DFT results

Calculations on PbGe₂O₆ in P-31m with DFT (r2SCAN) yield a volume of 10.8 Å³ per atom.

Calculations on olivine manganese(II) orthogermanate with r²SCAN+U yield a largest atomic moment of 4.27 μB, a magnetisation of 0.00 T and a lead of parallel spins over the best other order of -21.3 meV per magnetic atom.

Calculations on AcHBr₂ in P6₃/mmc with rev-vdW-DF2 yield a volume of 27.6 Å³ per atom.

With r²SCAN+rVV10, we obtain for RbCdAuSe2 in Cmme a density of 6.43 g/cm³, an energy above competing phases of -2 meV/atom and a cohesive energy of 3.07 eV/atom.

With r²SCAN+rVV10, we obtain for Cs₂KAlAs₂ in Pccm a net moment of 0.00 μB per atom.

Calculations on Mn₂PI in P-3m1 with r²SCAN+rVV10 yield an energy of formation of -0.63 eV per atom.

Calculations on Ti6Ru9Sn4 in I-4 with DFT (r2SCAN) yield a density of 9.29 g/cm³, an energy above competing phases of 34 meV/atom, a cohesive energy of 5.79 eV/atom and a states at Fermi level of 0.45 per eV per atom.

Calculations on Lu₂Co₃Rh₃B₄ in P2/m with DFT (r2SCAN) yield a largest atomic moment of 0.62 μB, a magnetisation of 0.00 T and a size of the spin polarisation at Fermi level of 0.0 %.

With DFT (r2SCAN), we obtain for Cs₁₀Ag₅F₁₆ in I4/m (remark: the magnetic order is undecided) a largest atomic moment of 0.49 μB, a magnetisation of 0.02 T and a lead of parallel spins over the best other order of 0.0 meV per magnetic atom.

Calculations on CsMgF₃ (caesium magnesium fluoride) in P6₃/mmc with r²SCAN0 yield a computed least direct gap of 10.35 eV, a density of 4.06 g/cm³ and an energy above competing phases of 22 meV/atom.

With DFT (PBE), we obtain for UCo2Be2 in I4/mmm a largest atomic moment of 1.41 μB, a magnetisation of 0.28 T, a size of the spin polarisation at Fermi level of 35 % and a lead of parallel spins over the best other order of 49 meV per magnetic atom.

With hybrid DFT (HSE06), we obtain for K3AuPb4 in Pmmn a computed least direct gap of 0.48 eV.

Calculations on SrCaHf₂O₆ in Pmc2₁ with DFT (r2SCAN) yield a density of 7.31 g/cm³, an energy above competing phases of 10 meV/atom and a cohesive energy of 7.01 eV/atom.

With DFT (r2SCAN), we obtain for Zr₆As₂O in C2/m an energy of formation of -1.33 eV per atom.

Calculations on MoCr₂Si₆ in I4/mmm with DFT (r2SCAN) yield a bulk modulus of 215 GPa.

Measurements on NiFe2O4 (Fd-3m) find a saturation moment per atom of 0.314 μB (spinel). Calculations on spinel NiFe2O4 in Fd-3m with r²SCAN+U yield a net moment of 0.43 μB per atom.